Task: estimate the GGA-PBEsol result for NaCl-type ThN.
Answer: bulk modulus B0 193 GPa
Experiment gives it a bulk modulus of 175 GPa (NaCl-type, synchrotron XRD).

Q: What does BLYP give for IrPb2 (Fm-3m)?
A: The bulk modulus B0 is 66 GPa.

Q: What does WC give for tetragonal Ti-Zn-Mg compound TiZnMg₂ (P4/mmm, no. 123)?
A: The bulk modulus B0 is 71 GPa.

Task: estimate the MACE-MPA-0 (machine-learned potential) result for ThRhAs (F-43m) (on the lattice of ThRhSb).
Answer: bulk modulus B0 53 GPa

Task: estimate the PET-OMat-S (machine-learned potential) result for V2Nb2O7 (C2/m).
Answer: bulk modulus B0 93 GPa

Q: What does r²SCAN give for orthorhombic plutonium silicide (PuSi) (Pnma, no. 62) (remark: doubtful)?
A: The bulk modulus B0 is 78 GPa.

Q: What does optB88-vdW give for MnP-type PdGe (Pnma)?
A: The bulk modulus B0 is 110 GPa.

Task: estimate the PET-OMat-S (machine-learned potential) result for tetragonal Ta-Ti-Au compound Ta₇TiAu₄ (I4mm, no. 107).
Answer: bulk modulus B0 181 GPa

Q: What does rVV10 give for triclinic C₆Cl₈O₄ (P1̄, no. 2)?
A: The bulk modulus B0 is 11 GPa.

Task: estimate the SevenNet-0 (machine-learned potential) result for rhombohedral SrBaSbCl (R3m, no. 160).
Answer: bulk modulus B0 38 GPa

Q: What does PET-OMAD-S+D3(BJ) (machine-learned potential) give for monoclinic BiKSTe (Cm, no. 8)?
A: The bulk modulus B0 is 27 GPa.

Q: What does HISS give for Lu2SnSe (R-3m)?
A: The bulk modulus B0 is 60 GPa.

Task: estimate the HSE result for hexagonal Mo-Ru-Ni compound Mo₃Ru₂Ni (P6̄m2, no. 187).
Answer: bulk modulus B0 290 GPa

Task: estimate the LDA result for cubic manganese rhodium cobalt germanide (MnRhCoGe) (F4̄3m, no. 216).
Answer: bulk modulus B0 237 GPa

Q: What does PET-MAD-S 1.6 (machine-learned potential) give for Sc3O4At (P4/mmm)?
A: The bulk modulus B0 is 83 GPa.

Task: estimate the r²SCAN result for trigonal Zr₄Si₂CN (P3̄m1, no. 164).
Answer: bulk modulus B0 165 GPa

Task: estimate the HSE result for W4AlGeC2 (P-6m2).
Answer: bulk modulus B0 234 GPa

Q: What does GGA-PBEsol give for tetragonal Y₄CSn₂ (I4/mmm, no. 139)?
A: The bulk modulus B0 is 73 GPa.

Q: What does vdW-DF-C09 give for cubic Mg-Ir-Ni-Ga compound MgIrNiGa (F4̄3m, no. 216)?
A: The bulk modulus B0 is 172 GPa.

Task: estimate the GGA-PBEsol result for ZrPt2Ni (I4/mmm).
Answer: bulk modulus B0 228 GPa

Q: What does GGA-PBEsol give for rhombohedral GaHgSbTe (R3m, no. 160)?
A: The bulk modulus B0 is 46 GPa.

Task: estimate the PET-OMat-S (machine-learned potential) result for monoclinic Fe-Mn-Co-Ni compound Fe₃MnCo₂Ni₆ (Pm, no. 6).
Answer: bulk modulus B0 170 GPa

Q: What does r²SCAN give for rhombohedral silver indium tin antimonide (Ag₂In₂SnSb) (R3m, no. 160)?
A: The bulk modulus B0 is 59 GPa.

Q: What does MACE-MPA-0 (machine-learned potential) give for tetragonal lanthanum nickel ruthenium germanide (LaNiRuGe₂) (I4̄m2, no. 119)?
A: The bulk modulus B0 is 88 GPa.